SOGGA gives a neutral vacant O site (Va_O) (site 4 of 5) in La3Ti4O12 (lanthanum titanium oxide) (Amm2, orthorhombic) (38-atom supercell, elemental reference states) (remark: doubtful: it includes the strain energy of another functional's geometry) a formation enthalpy of 6.09 eV.